DFT results

Q: What does transition-state theory on r2SCAN+rVV10 give for the reaction Si-O + H2O → Si-OH + H-O of one molecule with one Si-O bond in BPSG oxide with atomic ratios B/Si = 3/14 and P/Si = 2/14 (simulation cell Si₂₈B₆P₄O₇₅) (single typical site: bond length 1.62 Å, Si under attack with 4 O neighbors, departing O with 2 Si neighbors and a bond angle of 143°) (remark: not checked against measurements; the glass is a bond-switching model; rough, as the saddle's unstable mode wasn't resolved; no tunnelling or back reaction)?
A: The log10 of the prefactor in s⁻¹ (including the zero-point term, 900 °C) is 11.9.

Task: estimate the transition-state theory on r2SCAN+rVV10 result for the reaction Si-O + HBr → Si-Br + H-O of one molecule with one Si-O bond in OSG (SiCOH) with one methyl group per Si atom (modeled as Si₂₂C₂₂O₃₃H₆₆) (at one 1.64 Å bond picked for a low transition state, with the attacked Si bonded to O at 1.62, O at 1.64, O at 1.65 and C at 1.84 Å, and the leaving O to 2 Si at an angle of 127° to the bond) (remark: not checked against measurements; the glass is a bond-switching model; rough, as the saddle's unstable mode wasn't resolved; no tunnelling or back reaction).
Answer: log10 of the prefactor in s⁻¹ (including the zero-point term, 25 °C) 10.6, log10 of the rate constant in s⁻¹ (once the molecule is beside the bond, 400 °C) 1.9, log10 of the rate per bond in s⁻¹ (in equilibrium with the gas at 1 bar, 400 °C) -1.8, log10 of the prefactor in s⁻¹ (including the zero-point term, 400 °C) 11.3, log10 of the rate constant in s⁻¹ (once the molecule is beside the bond, 900 °C) 6.2 and log10 of the rate per bond in s⁻¹ (in equilibrium with the gas at 1 bar, 900 °C) 1.2

Q: What does transition-state theory on r2SCAN+rVV10 give for the reaction Si-CH3 + H2 → Si-H + CH4 of one molecule with one Si-CH3 bond in hydrogenated amorphous silicon carbonitride (SiCN:H) with 39% H (modelled as Si36N22C28H54) (at one 1.87 Å bond picked as typical, with the attacked Si bonded to 2 N and 2 C, and the leaving C to 3 H and 1 Si at angles of 107°, 111° and 115° to the bond) (remark: not checked against measurements; the glass is a bond-switching model; other bonds change too; no tunnelling or back reaction)?
A: The log10 of the prefactor in s⁻¹ (including the zero-point term, 900 °C) is 11.4.

Task: estimate the transition-state theory on r2SCAN+rVV10 result for the reaction Zr-O + H2 → Zr-H + H-O of one molecule with one Zr-O bond in ZrO₂ with an amorphous structure (one scissile bond of 2.16 Å chosen for a low-energy product, 6 O around the attacked Zr, 3 Zr around the leaving O at 101° and 102° to the scissile bond) (remark: not checked against measurements; a learned potential made the glass; other bonds change too; the attacked bond doesn't fully break; no tunnelling or back reaction).
Answer: log10 of the prefactor in s⁻¹ (including the zero-point term, 25 °C) 13.0, log10 of the prefactor in s⁻¹ (including the zero-point term, 400 °C) 12.9 and log10 of the prefactor in s⁻¹ (including the zero-point term, 900 °C) 12.7

Task: estimate the transition-state theory on r2SCAN+rVV10 result for the reaction Si-O + H2 → Si-H + H-O of one molecule with one Si-O bond in SiO₂ with an amorphous structure (attack on the Si of an SiO4 unit at one 1.62 Å bond chosen for a low saddle point, leaving O shared by 2 Si with a bridging angle of 132°) (remark: not checked against measurements; a learned potential made the glass; no tunnelling or back reaction).
Answer: log10 of the prefactor in s⁻¹ (including the zero-point term, 25 °C) 11.0, log10 of the rate constant in s⁻¹ (once the molecule is beside the bond, 400 °C) -5.2, log10 of the rate per bond in s⁻¹ (in equilibrium with the gas at 1 bar, 400 °C) -9.1, log10 of the prefactor in s⁻¹ (including the zero-point term, 400 °C) 11.0, log10 of the rate constant in s⁻¹ (once the molecule is beside the bond, 900 °C) 1.5 and log10 of the rate per bond in s⁻¹ (in equilibrium with the gas at 1 bar, 900 °C) -2.4

Q: What does transition-state theory on r2SCAN+rVV10 give for the reaction Ge-O + H2O → Ge-OH + H-O of one molecule with one Ge-O bond in GeO₂ with an amorphous structure (single site chosen for a low-energy TS and product: bond length 1.77 Å, Ge under attack bound to 4 O, departing O bound to 2 Ge with a bond angle of 114°) (remark: not checked against measurements; a learned potential made the glass; no tunnelling or back reaction)?
A: The log10 of the prefactor in s⁻¹ (including the zero-point term, 25 °C) is 14.9, the log10 of the rate constant in s⁻¹ (once the molecule is beside the bond, 400 °C) is 10.0, the log10 of the rate per bond in s⁻¹ (in equilibrium with the gas at 1 bar, 400 °C) is 5.7, the log10 of the prefactor in s⁻¹ (including the zero-point term, 400 °C) is 14.0, the log10 of the rate constant in s⁻¹ (once the molecule is beside the bond, 900 °C) is 11.4 and the log10 of the rate per bond in s⁻¹ (in equilibrium with the gas at 1 bar, 900 °C) is 5.4.

Q: What does transition-state theory on r2SCAN+rVV10 give for the reaction Si-H + H2S → Si-SH + H2 of one molecule with one Si-H bond in hydrogenated amorphous silicon nitride (SiN:H) with 20% H (modelled as Si44N62H26) (at one 1.48 Å bond picked for a low transition state, with the attacked Si bonded to 1 H and 3 N, and the leaving H to 1 Si) (remark: not checked against measurements; the glass is a bond-switching model; other bonds change too; no tunnelling or back reaction)?
A: The log10 of the prefactor in s⁻¹ (including the zero-point term, 900 °C) is 12.1.

Task: estimate the transition-state theory on r2SCAN+rVV10 result for the reaction Si-O + H2 → Si-H + H-O of one molecule with one Si-O bond in organosilica glass (SiCOH) with Si:CH3 = 3:2 (model composition Si₂₇C₁₈O₄₅H₅₄) (representative scissile bond of 1.64 Å, attacked Si center bearing 3 O and 1 C, departing O 2-fold coordinated by Si with a bond angle of 138°) (remark: not checked against measurements; the glass is a bond-switching model; no tunnelling or back reaction).
Answer: log10 of the prefactor in s⁻¹ (including the zero-point term, 900 °C) 10.2

Q: What does transition-state theory on r2SCAN+rVV10 give for the reaction Si-Si + HF → Si-F + H-Si of one molecule with one Si-Si bond in Si₄₀O₇₀ model of amorphous SiOₓ with x = 1.75 (selected typical bond: 2.38 Å, target Si coordination: 3 O and 1 Si, leaving Si coordination: 3 O and 1 Si, angles to the bond at the leaving atom: 109°, 110°, 117°) (remark: not checked against measurements; the glass is a bond-switching model; other bonds change too; no tunnelling or back reaction)?
A: The log10 of the prefactor in s⁻¹ (including the zero-point term, 25 °C) is 13.6, the log10 of the rate constant in s⁻¹ (once the molecule is beside the bond, 400 °C) is -1.1, the log10 of the rate per bond in s⁻¹ (in equilibrium with the gas at 1 bar, 400 °C) is -5.0, the log10 of the prefactor in s⁻¹ (including the zero-point term, 400 °C) is 12.6, the log10 of the rate constant in s⁻¹ (once the molecule is beside the bond, 900 °C) is 4.4 and the log10 of the rate per bond in s⁻¹ (in equilibrium with the gas at 1 bar, 900 °C) is -0.4.

Task: estimate the transition-state theory on r2SCAN+rVV10 result for the reaction Si-O + HF → Si-F + H-O of one molecule with one Si-O bond in amorphous SiO2 with one OH group to six Si (modelled as Si36O75H6) (at one 1.61 Å bond picked as typical, with the attacked Si bonded to 4 O, and the leaving O to 2 Si at an angle of 156° to the bond) (remark: not checked against measurements; the glass is a bond-switching model; rough, as the saddle's unstable mode wasn't resolved; the attacked bond doesn't fully break; no tunnelling or back reaction).
Answer: log10 of the prefactor in s⁻¹ (including the zero-point term, 25 °C) 12.8, log10 of the rate constant in s⁻¹ (once the molecule is beside the bond, 400 °C) 3.1, log10 of the rate per bond in s⁻¹ (in equilibrium with the gas at 1 bar, 400 °C) -2.5, log10 of the prefactor in s⁻¹ (including the zero-point term, 400 °C) 12.5, log10 of the rate constant in s⁻¹ (once the molecule is beside the bond, 900 °C) 7.0 and log10 of the rate per bond in s⁻¹ (in equilibrium with the gas at 1 bar, 900 °C) 0.8

Task: estimate the transition-state theory on r2SCAN+rVV10 result for the reaction Si-Si + H2O → Si-OH + H-Si of one molecule with one Si-Si bond in hydrogenated silicon-rich silicon nitride (SRN, a-SiN:H, H atomic fraction 13%) represented by Si₅₂N₅₆H₁₆ (at one 2.37 Å bond picked for a low product, with the attacked Si bonded to 3 N and 1 Si, and the leaving Si to 3 N and 1 Si at angles of 98°, 98° and 117° to the bond) (remark: not checked against measurements; the glass is a bond-switching model; no tunnelling or back reaction).
Answer: log10 of the prefactor in s⁻¹ (including the zero-point term, 900 °C) 13.5

Q: What does transition-state theory on r2SCAN+rVV10 give for the reaction B-O + H2O → B-OH + H-O of one molecule with one B-O bond in borosilicate glass with an atomic ratio B:Si = 4:15 (modeled as Si₃₀B₈O₇₂) (at one 1.37 Å bond of the attacked BO3 unit, selected for low transition-state energy, the leaving O bridging 1 B and 1 Si at an angle of 124°) (remark: not checked against measurements; the glass is a bond-switching model; no tunnelling or back reaction)?
A: The log10 of the prefactor in s⁻¹ (including the zero-point term, 900 °C) is 13.5.

Task: estimate the transition-state theory on r2SCAN+rVV10 result for the reaction Si-F + H2O → Si-OH + HF of one molecule with one Si-F bond in amorphous silicon oxyfluoride (SiOF) whose F atomic fraction is 7% (represented by Si₃₆F₈O₆₈) (for one representative 1.58 Å bond, attacked Si with Si–F 1.58 Å and Si–O 1.60, 1.60 and 1.63 Å, leaving F bonded to 1 Si) (remark: not checked against measurements; the glass is a bond-switching model; no tunnelling or back reaction).
Answer: log10 of the prefactor in s⁻¹ (including the zero-point term, 900 °C) 11.7

Q: What does transition-state theory on r2SCAN+rVV10 give for the reaction Al-O + H2O → Al-OH + H-O of one molecule with one Al-O bond in Al₃O₃N with an amorphous structure (a single 1.72 Å bond taken as typical, Al under attack has 3 Al–O and 1 Al–N bonds, leaving O bridges 3 Al with angles of 109° and 144° to the attacked bond) (remark: not checked against measurements; a learned potential made the glass; other bonds change too; includes the molecule's move from another atom, where it may react more easily; rough, as the saddle's unstable mode wasn't resolved; the attacked bond doesn't fully break; no tunnelling or back reaction)?
A: The log10 of the prefactor in s⁻¹ (including the zero-point term, 25 °C) is 14.0, the log10 of the prefactor in s⁻¹ (including the zero-point term, 400 °C) is 13.6 and the log10 of the prefactor in s⁻¹ (including the zero-point term, 900 °C) is 13.5.

Task: estimate the transition-state theory on r2SCAN+rVV10 result for the reaction Si-O + HF → Si-F + H-O of one molecule with one Si-O bond in amorphous Al2SiO5 (at one 1.7 Å bond picked as typical, with the attacked Si bonded to 4 O, and the leaving O to 2 Si and 1 Al at angles of 92° and 139° to the bond) (remark: not checked against measurements; a learned potential made the glass; other bonds change too; includes the molecule's move from another atom, where it may react more easily; no tunnelling or back reaction).
Answer: log10 of the prefactor in s⁻¹ (including the zero-point term, 25 °C) 13.9, log10 of the prefactor in s⁻¹ (including the zero-point term, 400 °C) 13.5 and log10 of the prefactor in s⁻¹ (including the zero-point term, 900 °C) 13.4

Task: estimate the transition-state theory on r2SCAN+rVV10 result for the reaction Si-N + HF → Si-F + H-N of one molecule with one Si-N bond in a-SiOCN (11 at.% H, Si₄₀O₄₀N₁₈C₁₀H₁₄ supercell) (one representative 1.72 Å bond, attacked Si coordinated by 2 O and 2 N, leaving N by 3 Si at 118° and 118° to that bond) (remark: not checked against measurements; the glass is a bond-switching model; other bonds change too; the highest of 2 saddles; rough, as the saddle's unstable mode wasn't resolved; the attacked bond doesn't fully break; no tunnelling or back reaction).
Answer: log10 of the prefactor in s⁻¹ (including the zero-point term, 900 °C) 11.8

Task: estimate the transition-state theory on r2SCAN+rVV10 result for the reaction Si-O + HCl → Si-Cl + H-O of one molecule with one Si-O bond in amorphous Si₄₂C₁₀O₆₄ cell representing H-free SiOC with 9 at.% C (representative scissile bond of 1.67 Å, attacked Si center bearing 3 O and 1 C, departing O 2-fold coordinated by Si with a bond angle of 131°) (remark: not checked against measurements; the glass is a bond-switching model; no tunnelling or back reaction).
Answer: log10 of the prefactor in s⁻¹ (including the zero-point term, 25 °C) 10.9, log10 of the rate constant in s⁻¹ (once the molecule is beside the bond, 400 °C) -4.9, log10 of the rate per bond in s⁻¹ (in equilibrium with the gas at 1 bar, 400 °C) -7.9, log10 of the prefactor in s⁻¹ (including the zero-point term, 400 °C) 11.1, log10 of the rate constant in s⁻¹ (once the molecule is beside the bond, 900 °C) 2.0 and log10 of the rate per bond in s⁻¹ (in equilibrium with the gas at 1 bar, 900 °C) -2.5

Task: estimate the transition-state theory on r2SCAN+rVV10 result for the reaction Si-Si + H2 → Si-H + H-Si of one molecule with one Si-Si bond in a-Si:H with 10 at.% H (H₁₂Si₁₀₈ model) (at one 2.43 Å bond picked for a low product, with the attacked Si bonded to 4 Si, and the leaving Si to 4 Si at angles of 62°, 91° and 119° to the bond) (remark: not checked against measurements; a learned potential made the glass; the highest of 2 saddles; a higher saddle may lie on the way; no tunnelling or back reaction).
Answer: log10 of the prefactor in s⁻¹ (including the zero-point term, 25 °C) 12.8, log10 of the rate constant in s⁻¹ (once the molecule is beside the bond, 400 °C) 4.0, log10 of the prefactor in s⁻¹ (including the zero-point term, 400 °C) 12.5, log10 of the rate constant in s⁻¹ (once the molecule is beside the bond, 900 °C) 7.5 and log10 of the prefactor in s⁻¹ (including the zero-point term, 900 °C) 12.3

Q: What does transition-state theory on r2SCAN+rVV10 give for the reaction Ta-O + H2O → Ta-OH + H-O of one molecule with one Ta-O bond in amorphous Ta2O5 (at one 1.92 Å bond picked for a low product, with the attacked Ta bonded to 6 O, and the leaving O to 2 Ta at an angle of 143° to the bond) (remark: not checked against measurements; a learned potential made the glass; other bonds change too; includes the molecule's move from another atom, where it may react more easily; the attacked bond doesn't fully break; no tunnelling or back reaction)?
A: The log10 of the prefactor in s⁻¹ (including the zero-point term, 25 °C) is 14.4, the log10 of the prefactor in s⁻¹ (including the zero-point term, 400 °C) is 13.5 and the log10 of the prefactor in s⁻¹ (including the zero-point term, 900 °C) is 13.3.

Q: What does transition-state theory on r2SCAN+rVV10 give for the reaction La-O + H2O → La-OH + H-O of one molecule with one La-O bond in La₂Si₂O₇ with an amorphous structure (one reaction site selected for a low transition state, bond length 2.75 Å, 8 O on the attacked La, 1 Si and 2 La on the leaving O, angles to that bond at O of 92° and 98°) (remark: not checked against measurements; a learned potential made the glass; other bonds change too; rough, as the saddle's unstable mode wasn't resolved; the attacked bond doesn't fully break; the product is barely a minimum; no tunnelling or back reaction)?
A: The log10 of the prefactor in s⁻¹ (including the zero-point term, 25 °C) is 14.2, the log10 of the prefactor in s⁻¹ (including the zero-point term, 400 °C) is 13.4 and the log10 of the prefactor in s⁻¹ (including the zero-point term, 900 °C) is 13.2.

Q: What does transition-state theory on r2SCAN+rVV10 give for the reaction Si-N + NH3 → Si-NH2 + H-N of one molecule with one Si-N bond in hydrogenated amorphous silicon carbonitride (SiCN:H) with 21% H (modelled as Si46N32C26H28) (at one 1.84 Å bond picked for a low transition state, with the attacked Si bonded to 1 N and 3 C, and the leaving N to 3 Si at angles of 84° and 132° to the bond) (remark: not checked against measurements; the glass is a bond-switching model; rough, as the saddle's unstable mode wasn't resolved; no tunnelling or back reaction)?
A: The log10 of the prefactor in s⁻¹ (including the zero-point term, 25 °C) is 12.8, the log10 of the prefactor in s⁻¹ (including the zero-point term, 400 °C) is 12.7 and the log10 of the prefactor in s⁻¹ (including the zero-point term, 900 °C) is 12.7.

Task: estimate the transition-state theory on r2SCAN+rVV10 result for the reaction Si-Si + H2 → Si-H + H-Si of one molecule with one Si-Si bond in amorphous SiC:H dielectric whose H atomic fraction is 42% (represented by Si₄₀C₄₄H₆₀) (at one 2.49 Å bond picked for a low product, with the attacked Si bonded to 3 C and 1 Si, and the leaving Si to 1 H, 2 C and 1 Si at angles of 96°, 107° and 119° to the bond) (remark: not checked against measurements; the glass is a bond-switching model; other bonds change too; no tunnelling or back reaction).
Answer: log10 of the prefactor in s⁻¹ (including the zero-point term, 25 °C) 13.5, log10 of the rate constant in s⁻¹ (once the molecule is beside the bond, 400 °C) 7.1, log10 of the rate per bond in s⁻¹ (in equilibrium with the gas at 1 bar, 400 °C) -8.6, log10 of the prefactor in s⁻¹ (including the zero-point term, 400 °C) 13.0, log10 of the rate constant in s⁻¹ (once the molecule is beside the bond, 900 °C) 9.4 and log10 of the rate per bond in s⁻¹ (in equilibrium with the gas at 1 bar, 900 °C) -2.2

Task: estimate the transition-state theory on r2SCAN+rVV10 result for the reaction Si-O + NH3 → Si-NH2 + H-O of one molecule with one Si-O bond in Si₄O₅N₂ with an amorphous structure (representative scissile bond of 1.61 Å, attacked Si center bearing 3 O and 1 N, departing O 2-fold coordinated by Si with a bond angle of 131°) (remark: not checked against measurements; a learned potential made the glass; the attacked bond doesn't fully break; no tunnelling or back reaction).
Answer: log10 of the prefactor in s⁻¹ (including the zero-point term, 25 °C) 15.1, log10 of the rate constant in s⁻¹ (once the molecule is beside the bond, 400 °C) 0.8, log10 of the rate per bond in s⁻¹ (in equilibrium with the gas at 1 bar, 400 °C) -9.6, log10 of the prefactor in s⁻¹ (including the zero-point term, 400 °C) 14.1, log10 of the rate constant in s⁻¹ (once the molecule is beside the bond, 900 °C) 6.2 and log10 of the rate per bond in s⁻¹ (in equilibrium with the gas at 1 bar, 900 °C) -3.4

Q: What does transition-state theory on r2SCAN+rVV10 give for the reaction Si-O + H2O → Si-OH + H-O of one molecule with one Si-O bond in glassy phosphosilicate network of composition Si₃₂P₄O₇₄ with 0.125 P atoms per Si (attack on the Si of an SiO4 unit at one 1.63 Å bond chosen for a low saddle point, leaving O shared by 2 Si with a bridging angle of 126°) (remark: not checked against measurements; the glass is a bond-switching model; no tunnelling or back reaction)?
A: The log10 of the prefactor in s⁻¹ (including the zero-point term, 900 °C) is 10.5.